When YNaCl4 [P2/c, No. 13] is calculated with GGA-PBE, the energy of formation is -2.19 eV/atom.
We ran r²SCAN on CrNiSe2 [R3m, No. 160] and found that its net moment is 0.56 μB/atom.
We ran r2SCAN+rVV10 on PbNaCsO3 [C2/c, No. 15] and found that its computed band gap is 1.41 eV.
When PdPb2NaF11 [C2/m, No. 12] is calculated with r²SCAN, the density is 5.29 g/cm³, the energy above competing phases is 67 meV/atom and the cohesive energy is 3.44 eV/atom.
When SnRh3 [P63/mmc, No. 194] is calculated with GGA-PBE, the density is 11.44 g/cm³, the energy above competing phases is 11 meV/atom, the cohesive energy is 5.33 eV/atom and the states at Fermi level is 0.85 per eV per atom.
We ran GGA-PBE on Pb3La2Br12 [P-3] and found that its net moment is 0.00 μB/atom.
When AuMgY [P-62m, No. 189] is calculated with r²SCAN, the net moment is 0.00 μB/atom.
We ran r2SCAN+U on Tl7Mn2F11 [C2/m] and found that its energy of formation is -2.22 eV/atom.
When BaRa4S5 [P63/mmc, No. 194] is calculated with r2SCAN+rVV10, the net moment is 0.00 μB/atom.
When NbCo5O8 [R-3m, No. 166] is calculated with r²SCAN, the energy of formation is -1.60 eV/atom.
We ran GGA-PBE on LiHF2 [R-3m, No. 166] and found that its volume is 8.9 Å³/atom.
We ran HSE on AgNaTe [P63/mmc, No. 194] and found that its computed least direct gap is 1.07 eV.
We ran HSEsol on ZnCu2S2 [P-3m1, No. 164] and found that its computed least direct gap is 1.69 eV, its density is 5.78 g/cm³ and its energy above competing phases is 147 meV/atom.
We ran rev-vdW-DF2 on 3R-WS2 [R3m, No. 160] and found that its net moment is 0.00 μB/atom.
When KNa2P [Fm-3m] is calculated with r²SCAN, the computed band gap is 1.70 eV.
When Mn2Tc3O8 [C2/m] is calculated with r2SCAN+U, the computed least direct gap is 1.55 eV.